Calculations on AlF on Al-terminated Al3Ti(110) with rev-vdW-DF2 yield a shortest bond from adsorbate Al to surface Ti of 2.54 Å, a shortest bond from adsorbate Al to surface Al of 2.92 Å and a Al-F bond length within the adsorbate of 1.67 Å. With rev-vdW-DF2, we obtain for AlCp adsorbed on Al-terminated γ-TiAl(110) a shortest bond from adsorbate Al to surface Ti of 2.59 Å, a shortest bond from adsorbate Al to surface Al of 2.89 Å, a longest Al-C bond length within the adsorbate of 2.30 Å and a longest C-C bond length within the adsorbate of 1.43 Å. Calculations on AlEt3 adsorbed on bare C54-TiSi2(001) (coverage 0.64 per nm², intact) with r²SCAN+rVV10 (remark: the thin slab distorts; the surface is metastable, as it has a lower form) yield a shortest bond from adsorbate Al to surface Ti of 2.97 Å, a shortest bond from adsorbate C to surface Ti of 2.46 Å, a shortest bond from adsorbate Al to surface Si of 2.54 Å, a shortest bond from adsorbate H to surface Ti of 2.06 Å, a largest change in Al-C bond length on adsorption of 0.116 Å and a largest change in C-H bond length on adsorption of 0.017 Å.